Computed values

With DD-RSH-CAM, we obtain for monoclinic AlPO4 (aluminium phosphate) (space group No. 12) a calculated energy gap of 10.7 eV. Experiment gives AlPO4 (phase not stated) an optical gap of 8.1 eV.

With HSE06+D3, we obtain for BN (space group R3m) a calculated energy gap of 7.2 eV. When BN (hexagonal, P63/mmc) is measured, the band gap is 5.9 eV.

With r²SCAN, we obtain for Mg3IrO5 (space group Pmn21) a calculated energy gap of 0.0 eV.

With r²SCAN, we obtain for tetragonal SnIn2Ba2N4 (space group No. 123) a calculated energy gap of 0.0 eV.

Calculations on rhombohedral FeMn3BaF11 (space group No. 161) with HSE06 yield a calculated energy gap of 2.5 eV.

Calculations on orthorhombic YBC (space group No. 63) with r²SCAN yield a calculated energy gap of 0.0 eV.

Calculations on monoclinic Cu4Li22O13 (space group No. 12) with HSE06 yield a calculated energy gap of 3.3 eV.

Calculations on rhombohedral MoFeO3 (space group No. 161) with r2SCAN+U yield a calculated energy gap of 1.7 eV.